{"formula": "Cs6PtTe2", "sg": "No. 225", "xc": "GGA-PBE", "cell volume per atom [A^3/atom]": 50.2}
{"formula": "quartz-type BAsO4", "sg": "P3121", "xc": "GGA-PBE", "net magnetization [μB per atom]": 0.00}
{"formula": "SOF2 (thionyl difluoride)", "sg": "No. 62", "xc": "r2SCAN+D4", "cell volume per atom [A^3/atom]": 15.7}
{"formula": "nantokite (copper monochloride)", "xc": "r²SCAN", "volumetric mass density [g/cm3]": 4.28, "cohesion energy [eV per atom]": 3.15, "measured": "density = 4.14 g/cm³ (nantokite, measured specific gravity), cohesive energy = 3.16 eV per atom (heats of formation)"}
{"formula": "CsCuTe3Zr", "sg": "No. 10", "xc": "r2SCAN+rVV10", "net magnetization [μB per atom]": 0.00}
{"formula": "Zr2Cu", "sg": "I4/mcm", "xc": "a learned potential, harmonic, on a structure that the potential relaxed and DFT didn't", "minimum optical mode frequency at Γ from a machine-learning force field (MLFF, imaginary modes negative) [cm-1]": 89, "MLIP highest zone-center phonon frequency without the non-analytical correction [cm-1]": 240, "phonon ω_min over cell-doubling q (ML potential, < 0 if imaginary) [cm-1]": 49, "wavenumber of the largest imaginary mode from a machine-learned force field (written as negative, 0 if absent) [cm-1]": 0, "highest phonon wavenumber calculated with a machine-learning force field [cm-1]": 240, "average vibrational frequency calculated with a machine-learned force field [cm-1]": 139}
{"formula": "BMo3", "sg": "No. 182", "xc": "r²SCAN", "calculated energy gap [eV]": 0.00}
{"formula": "AsNNiPa", "sg": "No. 129", "xc": "r²SCAN", "volumetric mass density [g/cm3]": 10.35, "cohesion energy [eV per atom]": 6.00, "density of states at the Fermi level [per eV per atom]": 0.718}
{"formula": "GeLuPt", "sg": "No. 189", "xc": "r²SCAN", "enthalpy of formation [eV per atom]": -1.10}
{"formula": "gamma-CoV2O6", "sg": "P-1", "xc": "r2SCAN+U", "volumetric mass density [g/cm3]": 4.28, "energy relative to competing phases [meV atom⁻¹]": -3}
{"formula": "LiBaTaSe4", "sg": "I-4", "xc": "r2SCANh", "enthalpy of formation [eV per atom]": -1.47}
{"formula": "Mg3O12Sc2Si3", "sg": "No. 122", "xc": "r²SCAN", "ε_elec from r2SCAN": 3.21}
{"formula": "CrCuF6Tl", "sg": "No. 15", "xc": "r2SCAN+rVV10", "spin polarisation of the current along its most favourable direction [%]": 0.0, "maximum altermagnetic splitting ΔE_max [eV]": 0.00, "mean altermagnetic band splitting [eV]": 0.000}
{"formula": "KMnCl3 (potassium manganese trichloride)", "sg": "No. 127", "xc": "r2SCAN linear response, mean field", "mean-field T_N from linear-response exchange constants [K]": 177}
{"formula": "P2Se6Sn", "sg": "No. 163", "xc": "a fit to the RPA's screening (on r2SCAN's bands)", "range-separation parameter of the model dielectric function [Å⁻¹]": 1.20}
{"formula": "Bi3SBr7", "sg": "P3m1", "xc": "r2SCAN+D4", "net magnetization [μB per atom]": 0.00}
{"formula": "Ba3CdN", "sg": "P63/mmc", "xc": "r²SCAN", "net magnetization [μB per atom]": 0.00}
{"formula": "Cl2Hg2Se2Zn", "sg": "No. 24", "xc": "GGA-PBE", "enthalpy of formation [eV per atom]": -0.63}
{"formula": "PtSSe", "sg": "No. 156", "xc": "r²SCAN", "net magnetization [μB per atom]": 0.00}
{"formula": "geikielite (MgTiO3)", "sg": "R-3", "xc": "r²SCAN", "volumetric mass density [g/cm3]": 3.90, "energy relative to competing phases [meV atom⁻¹]": -20, "cohesion energy [eV per atom]": 6.22, "measured": "density = 3.91 g/cm³ (298 K)"}
{"formula": "Cs3MnI5", "sg": "I4/mcm", "xc": "r2SCAN+rVV10", "remark": "the magnetic order is undecided", "highest magnetic moment on any atom [Bohr magnetons]": 4.40, "Js [T]": 0.00, "energy of the lowest non-ferromagnetic order relative to the ferromagnetic state [meV per magnetic atom]": 0.0}
{"formula": "Ba2O6TiU", "sg": "No. 225", "xc": "r²SCAN", "cell volume per atom [A^3/atom]": 14.8}
{"formula": "Hg3O4Tl4", "sg": "No. 10", "xc": "r2SCAN, from the elastic constants", "longitudinal elastic wave velocity of the polycrystalline aggregate [km/s]": 1.90, "transverse elastic wave velocity vt of the polycrystalline material [km/s]": 1.01, "elastic Debye temperature [K]": 110}
{"formula": "F6GeZr", "sg": "No. 146", "xc": "HSE06", "calculated direct band gap [eV]": 6.34, "volumetric mass density [g/cm3]": 3.15, "energy relative to competing phases [meV atom⁻¹]": 54}